Calculated properties

In4TeSeS2, nanosheet, +2% in-plane uniaxial strain perpendicular to the shortest lattice vector, other dimensions fixed by DFT-PBEsol (remark: doubtful) → electron affinity 4.54 eV
BaCaTi2O6 [P4mm, tetragonal], -1% strain applied along the [110] axis by DFT-PBE → average transverse strain 0.994 %